Calculations on the S_O–S_O center in baddeleyite-type hafnia with HSE06 (remark: S_O–S_O(+6) may not be converged; the host may rearrange around S_O–S_O(+6); a level of S_O–S_O may be missing) yield a spin magnetic moment in the +6 charge state of 0 μB.